Computed values

DFT-r2SCAN predicts that orthorhombic AsPdS in Pca2₁, orthorhombic has a reflectance at 450 nm of 42 %, a reflectance at 550 nm of 44 %, a reflectance at 633 nm of 50 % and a reflectance at 650 nm of 50 %. DFT-r2SCAN gives orthorhombic Ga₅Ir₂Sr in Immm, orthorhombic a reflectance at 450 nm of 55 %, a reflectance at 550 nm of 54 %, a reflectance at 633 nm of 53 % and a reflectance at 650 nm of 53 %. DFT-r2SCAN gives orthorhombic AgCaGa₂ in Pnma, orthorhombic a reflectance at 450 nm of 61 %, a reflectance at 550 nm of 58 %, a reflectance at 633 nm of 53 % and a reflectance at 650 nm of 53 %. DFT-r2SCAN gives tetragonal Cu₃Pt₄Zn in I4/mmm, tetragonal a reflectance at 450 nm of 53 %, a reflectance at 550 nm of 55 %, a reflectance at 633 nm of 64 % and a reflectance at 650 nm of 65 %. r²SCAN+rVV10 predicts that Y6Sn2AsTe3 in C2/m has a reflectance at 450 nm of 33 %, a reflectance at 550 nm of 35 %, a reflectance at 633 nm of 37 % and a reflectance at 650 nm of 38 %. DFT-r2SCAN predicts that monoclinic C₄OTi₅ in C2/m, monoclinic has a reflectance at 450 nm of 42 %, a reflectance at 550 nm of 39 %, a reflectance at 633 nm of 36 % and a reflectance at 650 nm of 36 %. DFT-r2SCAN predicts that hexagonal Ge₃SrTi in P6₃/mmc, hexagonal has a reflectance at 450 nm of 48 %, a reflectance at 550 nm of 49 %, a reflectance at 633 nm of 47 % and a reflectance at 650 nm of 48 %. DFT-r2SCAN gives tetragonal Cd₂Ge₂Sr in I4/mmm, tetragonal a reflectance at 450 nm of 53 %, a reflectance at 550 nm of 52 %, a reflectance at 633 nm of 50 % and a reflectance at 650 nm of 50 %. DFT-r2SCAN gives HfOs2 in P63/mmc a reflectance at 450 nm of 60 %, a reflectance at 550 nm of 60 %, a reflectance at 633 nm of 63 % and a reflectance at 650 nm of 62 %. r²SCAN+U predicts that 4H-BaCrO₃ in P6₃/mmc, hexagonal has a reflectance at 450 nm of 15 %, a reflectance at 550 nm of 12 %, a reflectance at 633 nm of 13 % and a reflectance at 650 nm of 12 %. DFT-r2SCAN gives monoclinic BiNi₂SbSr in P2₁/m, monoclinic a reflectance at 450 nm of 34 %, a reflectance at 550 nm of 34 %, a reflectance at 633 nm of 47 % and a reflectance at 650 nm of 49 %. DFT-r2SCAN predicts that tetragonal IrRuTi₂ in P4/mmm, tetragonal has a reflectance at 450 nm of 58 %, a reflectance at 550 nm of 53 %, a reflectance at 633 nm of 52 % and a reflectance at 650 nm of 51 %.